First-principles data

non-crystalline InGaZnO4, O atom (bonded to 1 Ga and 3 Zn; 3.91 Å from the defect) at an O vacancy (charge +2; the missing O was bonded to 2 In and 2 Zn; nearest metals Zn at 2.1 Å, In at 2.3 Å, In at 2.4 Å, Zn at 2.6 Å and Ga at 3.2 Å)
functional: HSE06 on r2SCAN geometries
remark: such values missed their lab check; a learned potential made the glass
quadrupole coupling C_Q of ¹⁷O: -3.22 MHz